With r2SCAN, we obtain for Hf2WAl3 (R-3m) a resistivity from phonons at 300 K (in the basal plane) of 43.22 μΩ cm, a resistivity from phonons at 300 K (along c) of 19.19 μΩ cm, an electron-phonon coupling constant λ of 0.416 and an electrons' mean free path at 300 K of 5.002 nm. Calculations on NbHfC2 (No. 166) with PBEsol yield a resistivity from phonons at 300 K (in the basal plane) of 18.83 μΩ cm, a resistivity from phonons at 300 K (along c) of 16.59 μΩ cm, an electron-phonon coupling constant λ of 0.536 and an electrons' mean free path at 300 K of 6.084 nm. With r2SCAN, we obtain for Co6LiP4 (No. 187) a resistivity from phonons at 300 K (in the basal plane) of 58.62 μΩ cm, a resistivity from phonons at 300 K (along c) of 63.94 μΩ cm, an electron-phonon coupling constant λ of 0.357 and an electrons' mean free path at 300 K of 3.496 nm. With r2SCAN, we obtain for Al4Zn3Sr (No. 123) a resistivity from phonons at 300 K (in the basal plane) of 7.615 μΩ cm, a resistivity from phonons at 300 K (along c) of 27.05 μΩ cm, an electron-phonon coupling constant λ of 0.288 and an electrons' mean free path at 300 K of 16.35 nm. Calculations on PtCu2Ni (No. 123) with r2SCAN yield a resistivity from phonons at 300 K (in the basal plane) of 5.722 μΩ cm, a resistivity from phonons at 300 K (along c) of 6.657 μΩ cm, an electron-phonon coupling constant λ of 0.226 and an electrons' mean free path at 300 K of 14.25 nm. With PBEsol, we obtain for PtVHf2 (No. 123) a resistivity from phonons at 300 K (in the basal plane) of 24.14 μΩ cm, a resistivity from phonons at 300 K (along c) of 34.25 μΩ cm, an electron-phonon coupling constant λ of 0.593 and an electrons' mean free path at 300 K of 3.487 nm. With r2SCAN, we obtain for Zn2RhTa (No. 99) a resistivity from phonons at 300 K (in the basal plane) of 61.82 μΩ cm, a resistivity from phonons at 300 K (along c) of 30.12 μΩ cm, an electron-phonon coupling constant λ of 0.615 and an electrons' mean free path at 300 K of 13.41 nm. With r2SCAN, we obtain for Al3CuCa3Si2 (No. 189) a resistivity from phonons at 300 K (in the basal plane) of 45.50 μΩ cm, a resistivity from phonons at 300 K (along c) of 50.95 μΩ cm, an electron-phonon coupling constant λ of 0.292 and an electrons' mean free path at 300 K of 10.67 nm. With r2SCAN, we obtain for Nb5MoSn2 (P-4m2) (remark: doubtful) a resistivity from phonons at 300 K (in the basal plane) of 160.7 μΩ cm, a resistivity from phonons at 300 K (along c) of 247.4 μΩ cm, an electron-phonon coupling constant λ of 1.458 and an electrons' mean free path at 300 K of 0.931 nm. Calculations on CuCaSiGe2 (No. 107) with r2SCAN yield a resistivity from phonons at 300 K (in the basal plane) of 13.14 μΩ cm, a resistivity from phonons at 300 K (along c) of 67.00 μΩ cm, an electron-phonon coupling constant λ of 0.490 and an electrons' mean free path at 300 K of 11.76 nm. With PBEsol, we obtain for Cu3Pd2Ba (No. 191) (with the lattice vectors of BaNi2Cu3) a resistivity from phonons at 300 K (in the basal plane) of 9.902 μΩ cm, a resistivity from phonons at 300 K (along c) of 10.97 μΩ cm, an electron-phonon coupling constant λ of 0.210 and an electrons' mean free path at 300 K of 15.63 nm. With PBEsol, we obtain for MoW (No. 146) a resistivity from phonons at 300 K (in the basal plane) of 17.88 μΩ cm, a resistivity from phonons at 300 K (along c) of 17.81 μΩ cm, an electron-phonon coupling constant λ of 0.342 and an electrons' mean free path at 300 K of 7.603 nm. Calculations on PdIrGe (P63mc) with r2SCAN yield a resistivity from phonons at 300 K (in the basal plane) of 8.050 μΩ cm, a resistivity from phonons at 300 K (along c) of 17.48 μΩ cm, an electron-phonon coupling constant λ of 0.277 and an electrons' mean free path at 300 K of 13.94 nm. With r2SCAN, we obtain for CoTe2 (No. 164) a resistivity from phonons at 300 K (in the basal plane) of 21.26 μΩ cm, a resistivity from phonons at 300 K (along c) of 51.47 μΩ cm, an electron-phonon coupling constant λ of 0.491 and an electrons' mean free path at 300 K of 6.668 nm. With r2SCAN, we obtain for Ti4Rh (R-3m) a resistivity from phonons at 300 K (in the basal plane) of 56.94 μΩ cm, a resistivity from phonons at 300 K (along c) of 72.85 μΩ cm, an electron-phonon coupling constant λ of 0.870 and an electrons' mean free path at 300 K of 2.409 nm. With r2SCAN, we obtain for GaAgTi6 (No. 187) (remark: doubtful) a resistivity from phonons at 300 K (in the basal plane) of 161.7 μΩ cm, a resistivity from phonons at 300 K (along c) of 220.5 μΩ cm, an electron-phonon coupling constant λ of 0.923 and an electrons' mean free path at 300 K of 0.982 nm. With r2SCAN, we obtain for TaV4Mo3 (P4/mmm) a resistivity from phonons at 300 K (in the basal plane) of 14.89 μΩ cm, a resistivity from phonons at 300 K (along c) of 14.30 μΩ cm, an electron-phonon coupling constant λ of 0.962 and an electrons' mean free path at 300 K of 4.449 nm. Calculations on ZrTi5N6 (P4/mmm) with PBEsol yield a resistivity from phonons at 300 K (in the basal plane) of 17.52 μΩ cm, a resistivity from phonons at 300 K (along c) of 30.35 μΩ cm, an electron-phonon coupling constant λ of 0.708 and an electrons' mean free path at 300 K of 3.812 nm. With r2SCAN, we obtain for Pt2HfCa (No. 123) a resistivity from phonons at 300 K (in the basal plane) of 12.79 μΩ cm, a resistivity from phonons at 300 K (along c) of 18.55 μΩ cm, an electron-phonon coupling constant λ of 0.352 and an electrons' mean free path at 300 K of 9.116 nm. Calculations on InMoHf2 (No. 123) with r2SCAN yield a resistivity from phonons at 300 K (in the basal plane) of 28.14 μΩ cm, a resistivity from phonons at 300 K (along c) of 38.90 μΩ cm, an electron-phonon coupling constant λ of 0.491 and an electrons' mean free path at 300 K of 6.461 nm. With r2SCAN, we obtain for AgCd5 (No. 187) (with the lattice vectors of Au5Ag) a resistivity from phonons at 300 K (in the basal plane) of 4.467 μΩ cm, a resistivity from phonons at 300 K (along c) of 4.104 μΩ cm, an electron-phonon coupling constant λ of 0.211 and an electrons' mean free path at 300 K of 29.43 nm. Calculations on NbTi2C2Si (No. 187) with r2SCAN yield a resistivity from phonons at 300 K (in the basal plane) of 54.45 μΩ cm, a resistivity from phonons at 300 K (along c) of 61.47 μΩ cm, an electron-phonon coupling constant λ of 0.953 and an electrons' mean free path at 300 K of 3.267 nm. Calculations on BaRhAl6 (P4/mmm) with r2SCAN yield a resistivity from phonons at 300 K (in the basal plane) of 13.60 μΩ cm, a resistivity from phonons at 300 K (along c) of 35.70 μΩ cm, an electron-phonon coupling constant λ of 0.366 and an electrons' mean free path at 300 K of 9.307 nm. With r2SCAN, we obtain for AlCdPt2 (No. 123) a resistivity from phonons at 300 K (in the basal plane) of 5.997 μΩ cm, a resistivity from phonons at 300 K (along c) of 4.607 μΩ cm, an electron-phonon coupling constant λ of 0.235 and an electrons' mean free path at 300 K of 28.92 nm. Calculations on V2LaSi2C (No. 123) (with the lattice vectors of LaMo2Si2C) with PBEsol yield a resistivity from phonons at 300 K (in the basal plane) of 42.82 μΩ cm, a resistivity from phonons at 300 K (along c) of 58.55 μΩ cm, an electron-phonon coupling constant λ of 0.274 and an electrons' mean free path at 300 K of 4.975 nm. With r2SCAN, we obtain for Au (Fm-3m) (-1.5% biaxial strain in the (111) plane) (remark: doubtful: the k-mesh, or the interpolation on it, may be too coarse) a resistivity from phonons at 300 K (in the basal plane) of 2.592 μΩ cm, a resistivity from phonons at 300 K (along c) of 3.007 μΩ cm, an electron-phonon coupling constant λ of 0.203 and an electrons' mean free path at 300 K of 32.36 nm. In experiments on unstrained Au (Fm-3m), the resistivity is 2.35 μΩ cm (bulk) and the electron–phonon coupling constant is 0.13 (femtosecond pump-probe reflectivity). In experiments on unstrained Au (fcc, Fm-3m), the resistivity is 2.2 μΩ cm (300 K). With r2SCAN, we obtain for Au3CaSi (No. 107) a resistivity from phonons at 300 K (in the basal plane) of 35.49 μΩ cm, a resistivity from phonons at 300 K (along c) of 31.00 μΩ cm, an electron-phonon coupling constant λ of 0.978 and an electrons' mean free path at 300 K of 4.117 nm. With PBEsol, we obtain for AlCuPt2 (No. 123) a resistivity from phonons at 300 K (in the basal plane) of 12.41 μΩ cm, a resistivity from phonons at 300 K (along c) of 9.841 μΩ cm, an electron-phonon coupling constant λ of 0.162 and an electrons' mean free path at 300 K of 19.51 nm. With PBEsol, we obtain for BaPdAlSi2 (I-4m2) (on the lattice of CaPdAlSi2) a resistivity from phonons at 300 K (in the basal plane) of 12.14 μΩ cm, a resistivity from phonons at 300 K (along c) of 24.37 μΩ cm, an electron-phonon coupling constant λ of 0.218 and an electrons' mean free path at 300 K of 14.91 nm. With PBEsol, we obtain for AlCoTi (No. 107) (-1% uniaxial strain parallel to [001]) a resistivity from phonons at 300 K (in the basal plane) of 45.51 μΩ cm, a resistivity from phonons at 300 K (along c) of 34.52 μΩ cm, an electron-phonon coupling constant λ of 0.492 and an electrons' mean free path at 300 K of 3.569 nm. With PBEsol, we obtain for Au2NbTa (No. 123) (with the lattice vectors of TaNbPd2) a resistivity from phonons at 300 K (in the basal plane) of 9.927 μΩ cm, a resistivity from phonons at 300 K (along c) of 17.86 μΩ cm, an electron-phonon coupling constant λ of 0.553 and an electrons' mean free path at 300 K of 7.093 nm. Calculations on NiRu2 (P-3m1) (on the lattice of NiCu2) with PBEsol yield a resistivity from phonons at 300 K (in the basal plane) of 8.454 μΩ cm, a resistivity from phonons at 300 K (along c) of 11.89 μΩ cm, an electron-phonon coupling constant λ of 0.596 and an electrons' mean free path at 300 K of 4.934 nm.